Simulation summary

FeRh6Pd [P4/mmm] | r2SCAN meta-GGA | nearest neighbours (Fe–Rh) 2.66 Å | nearest neighbours (Rh–Rh) 2.66 Å | nearest neighbours (Rh–Pd) 2.69 Å